According to r2SCAN+SOC, NbW (Amm2, No. 38) (remark: doubtful) has an electronic DOS in a window of about ±0.2 eV centered on the Fermi energy of 0.720 states/eV per atom.
At the r2SCAN level, a (100) slab of Ag₂SnS₂Se (Cmc2₁, No. 36) (thickness t = 6.1 Å) shows an ionization energy of 6.0 eV.
According to BEEF-vdW, a neutral native scandium interstitial (Scᵢ) in Sc₈RuCu₂ (P1̄, No. 2) (33-site supercell) has an electronic DOS in a window of about ±0.4 eV centered on the Fermi energy of 0.948 states/eV per atom.
According to HSE06, a (101̄0) slab of Mg₃RhCu₂ (P3̄m1, No. 164) (thickness t = 7.6 Å) (remark: doubtful: it includes the strain energy of another functional's geometry) has a surface energy σ of 1.2 J/m².
According to PET-OMAD-S (machine-learned potential), a neutral vacancy on the germanium sublattice (V(Ge)) (site 3 of 4) in SnGe₄Se₄Te (Cm, No. 8) (supercell size: 30 atoms, reference: pure elements) has a formation energy of 0.2 eV.
At the HSE06 level, a silicon atom occupying an aluminum lattice site (Si(Al)) in Pd₃Al (P4/mbm, No. 127) (1 out of 8) shows an electronic DOS in a window of about ±0.4 eV centered on the Fermi energy of 0.303 states/eV per atom.
At the vdW-DF-cx level, SrNi₄O₈ (R3̄m, No. 166) shows an electronic DOS in a window of about ±0.4 eV centered on the Fermi energy of 0.651 states/eV per atom, a spin polarisation of the electronic states near the Fermi level of 47.69 % and a highest spin magnetic moment among all atomic sites of 0.924 Bohr magnetons.
According to r2SCAN, a platinum atom occupying a nickel lattice site (Pt(Ni)) in shandite-type Ni₃In₂Se₂ (1 out of 12) has an a of 5.453 Å, a c-axis lattice parameter of 14.18 Å, a ⟨d⟩ from the doped site to its 2 NNs of 2.426 Å and a relative change in mean atomic volume of 1.539 %.
At the r2SCAN level, a lithium atom occupying a copper lattice site (Li(Cu)) in Au₃Cu₂ (I4/mmm, No. 139) (1 out of 10) shows an a of 2.826 Å, a c-axis lattice parameter of 18.99 Å, a ⟨d⟩ from the doped site to its 12 NNs of 2.747 Å and a relative change in mean atomic volume of 0.039 %.
At the LDA level, a 2D sheet of ZrBrCl (R3m, No. 160) (2L) shows a conduction-band effective mass of 0.79 m_0.
According to r2SCAN, an antimony atom occupying a magnesium lattice site (Sb(Mg)) in MgVO₃ (Cmcm, No. 63) (1 out of 6) has a net magnetic moment of the simulation cell (spin only) of 7 Bohr magnetons and a highest spin magnetic moment among all atomic sites of 1.514 Bohr magnetons.
At the HSE06 level, Sr₂In₂Al (C2/m, No. 12) shows an electronic DOS in a window of about ±0.2 eV centered on the Fermi energy of 0.372 states/eV per atom.
At the MS0 level, the (11-20) surface of Be2Hf (P6/mmm) (7.5 Å film) shows an electronic DOS in a window of about ±0.2 eV centered on the Fermi energy of 0.925 states/eV per atom.
According to r2SCAN+rVV10, CsCuF₃ (P4/mbm, No. 127) has a net magnetic moment μ of 0.2 μB per atom.
According to PBEsol, a neutral vacancy on the gallium sublattice (V(Ga)) (site 2 of 2) in In₅Ga₂AlN₈ (P3m1, No. 156) (supercell size: 48 atoms, reference: pure elements) has a formation energy of 6.9 eV.
At the r2SCAN level, Zr₂Ni₂Ag (P4/mbm, No. 127) shows a V/N of 16 A^3/atom.